| compound | symmetry | system | functional | remark | result |
|---|---|---|---|---|---|
| low quartz (SiO$_2$) | - | C$_{\mathrm{O}}$–K$_{\mathrm{i}}$ complex, spin-polarized, total moment 2 μB at charge state +1 and 1 μB at charge state 0, not the lowest-energy structure but a metastable one at charge state 0 | HSE06 | the carrier changes its orbital on the way; such barriers missed their lab check, and real ones can be far lower | Marcus barrier height for electron trapping at the defect with charge +1 1.23 eV; classical hole capture barrier at charge 0 from the configuration coordinate diagram 1.81 eV; E$_b$ (Marcus), hole capture, q = 0 1.68 eV |
| monoclinic HfO$_2$ | P2$_1$/c | H$_{\mathrm{i}}$–O$_{\mathrm{i}}$ complex, spin-polarized, total moment 1 μB at charge state -2 and 0 μB at charge state -3, not the lowest-energy structure but a metastable one at charge state -3 | HSE06 | one charge is never the lowest (negative U); the pair isn't bound at some charges; one vibration describes it poorly; from an extrapolated curve; such barriers missed their lab check, and real ones can be far lower | Marcus barrier height for electron trapping at the defect with charge -2 0.08 eV |
| zinc-blende Si$_{0.5}$Ge$_{0.5}$ | F$\bar{4}$3m | point defect Ag$_{\mathrm{Si}}$, ordered alloy, total magnetic moment 2 μB for q = +1 and 1 μB for q = 0 | HISS | the spin is unsure; such barriers missed their lab check, and real ones can be far lower | E$_b$ (Marcus), hole capture, q = 0 0.12 eV |
| 3C-GaP | - | point defect P$_{\mathrm{i}}$, spin magnetic moments of 1 and 0 μB in charge states 0 and -1, respectively | HSE06 | other motions may carry the capture; such barriers missed their lab check, and real ones can be far lower | Marcus barrier height for electron trapping at the defect with charge 0 0.39 eV; E$_b$ (Marcus), hole capture, q = -1 0.76 eV |